compound & space group & system & theory & calculated energy band gap [eV] & experiment \\
\hline
SnSi2 & I4/mmm & -2.25% biaxial strain in the (110) plane, other dimensions held & PBEsol & 0.00 & - \\
ordered K0.5Li0.5TaO3 & Pmm2 & +1.6% uniaxial strain along [010], other dimensions held & LAK & 2.75 & - \\
SiO2 & C2/c & +0.8% uniaxial strain along [001] & PBEsol & 5.64 & unstrained SiO2 (phase not stated): band gap = 9.0 eV (indirect) \\
Sn3Bi2 & Pn-3m & +3% uniaxial strain along [111] & PBE & 0.00 & - \\
AgCuS2 & P21/c & +2.4% biaxial strain in the (001) plane & PBE & 0.00 & - \\
w-BN & P63mc & +2% uniaxial strain along [1-100], other dimensions held & PBE & 5.22 & unstrained BN (hexagonal, P63/mmc): band gap = 6.4 eV (approximate) \\
LiPSe2 & Cc & - & HSE06@PBE & 1.46 & - \\
SbNbBi2Cl2 & P3m1 & - & PBE+D3(BJ) & 0.00 & - \\
MgHf2O5 & Cmcm & - & HSE06@PBE & 6.54 & - \\
Ag2CuSn & Pmm2 & - & r2SCAN+D3(BJ) & 0.00 & - \\
In4PAs2Sb & Pm & - & PBE & 0.00 & - \\
CdSnO2 & P4mm & on the lattice of MgSnO2 & HSE06@PBE & 1.02 & - \\